First-principles data

HSE06 gives a (11-20) slab of Hf4GeC2P (space group P-6m2) (5.0 Å film) (remark: doubtful: it includes the strain energy of another functional's geometry) a γ_surf of 2.44 J m⁻². r²SCAN+D4+SOC gives substitutional nitrogen on the sulfur site (site 1 of 3) in ordered In3Se1.5S2.5 (space group R3m) (1 in 10) a DOS near EF (about ±0.4 eV) of 0.144 states/eV per atom. PBEsol predicts that substitutional aluminum on the boron site in Ta5B2Ge (space group I4/mcm) (25% Al) has a DOS near EF (about ±0.4 eV) of 0.398 states/eV per atom. r2SCAN predicts that a neutral nitrogen monovacancy in Ta2CN (space group P-6m2) (36-atom cell, from the pure elements) has a formation enthalpy of 3.68 eV. PBEsol gives Y4Pd2Ag (space group R-3m) a theoretical energy band gap of 0.00 eV. v2-sregTM gives the (100) surface of D022 VPd3 (space group I4/mmm) (5.7 Å film) (remark: not the ground state) a total magnetic moment per atom of 0.42 μB/atom. PBEsol predicts that Pd4Bi3 (space group I4/mmm) has a formation energy per atom of -0.25 eV per atom. PBEsol predicts that a neutral nickel monovacancy (next to 4 Fe, 4 Ni and 4 Pt) in Fe2Pt3Ni3 (space group I4122) (32-atom cell) has an average outward displacement of the defect's nearest neighbors of -0.015 angstrom and a maximum change in position of a host atom of 0.048 angstrom. HSE06 predicts that a (100) slab of MgNiSn2 (space group Cmmm) (9.2 Å film) has an E_vac − EF of 4.20 eV. HISS predicts that a (10-10) slab of In3Se (space group R-3m) (5.7 Å film) has a theoretical energy band gap of 0.00 eV. SCAN predicts that Sc2TiVO6 (space group R3) (remark: not the ground state; doubtful: it includes the strain energy of another functional's geometry) has a formation energy per atom of -3.47 eV per atom. HISS predicts that Hf6RuAl2 (space group P-62m) has a DOS near EF (about ±0.4 eV) of 0.687 states/eV per atom. HSE06 predicts that a (100) slab of YRu2Ge2 (space group I4/mmm) (8.4 Å film) has an E_vac − EF of 4.42 eV. HSE06 gives a (100) slab of Zr4NbN4 (space group I4/m) (14.1 Å film) a theoretical energy band gap of 0.00 eV. rMS-RPBEl predicts that substitutional vanadium on the niobium site (14-fold site) in Nb6CP2 (space group C2/m) (1 in 18) has a DOS near EF (about ±0.4 eV) of 0.463 states/eV per atom. PET-OMAD-S (machine-learned potential) predicts that the (001) surface of NbGe (space group P213) (10.2 Å film) has a γ_surf of 1.92 J m⁻². PBEsol predicts that CrV2MoN4 (space group P3m1) has a bulk modulus K of 368 GPa. vdW-DF2 gives Sr2PtZn7 (space group C222) (remark: doubtful) a DOS near EF (about ±0.4 eV) of 0.434 states/eV per atom. r²SCAN+D3(BJ) predicts that NbS2H (space group R3m) has a formation energy per atom of -1.05 eV per atom. SOGGA11 gives substitutional boron on the copper site in roquesite (copper indium disulfide) (1 in 8) (remark: doubtful: it includes the strain energy of another functional's geometry) a substitutional energy of 2.16 eV. MVS predicts that Cl substituting for O in K2RuO2F4 (space group C2/m) (1 in 8) has a net spin magnetic moment per cell of 3.006 Bohr magnetons and a highest spin moment of any atom of 1.931 Bohr magnetons. HSE06 gives a neutral chlorine monovacancy (next to 1 Fr and 5 Tl) in FrTl2Cl3 (space group I4/mmm) (30-atom cell, from the pure elements) (remark: doubtful: it includes the strain energy of another functional's geometry) a formation enthalpy of 3.37 eV. r2SCAN gives C substituting for Si in Ge5Si (space group R32) (1 in 8) a lattice parameter along the a axis of 6.812 angstrom, a cell length c of 19.49 angstrom, an average nearest-neighbor distance at the 4-coordinate dopant site of 2.071 angstrom and a volume change per atom of -2.300 %. r2SCAN predicts that a neutral interstitial hydrogen atom in Nb10Ga3Sn3 (space group P1) (32-atom cell, from the pure elements) has a formation enthalpy of -0.34 eV.